- monoclinic RhTeBr (C2/m, #12): r2SCAN+rVV10 magnetic moment 0.00 μB/atom